At the PBEsol level, LuSn2Zn in P4/nmm shows a N(E) within ~0.2 eV of EF of 0.411 states/eV per atom, a GH of 34.40 GPa, a Young's modulus E in the Hill approximation of 89.02 GPa, a C11 of 114.0 GPa, a C12 of 61.21 GPa and a C13 of 48.62 GPa. According to HSE06, Nb3Au in Pm-3n (-3.6% biaxial strain in the (001) plane) has a N(E) within ~0.2 eV of EF of 0.943 states/eV per atom.